Computed values

- zinc blende Si₀.₅Ge₀.₅, phosphorus-oxygen pair (P_Ge–Oᵢ), an ordered alloy, charge +1, Cs symmetry, local vibrational mode: the 7th highest of 7, in a phonon gap: r2SCAN meta-GGA (remark: its lab check passed, but had no case like this) harmonic wavenumber shift Δν on substituting ¹⁸O for ¹⁶O at the defect's oxygen site -0.3 cm-1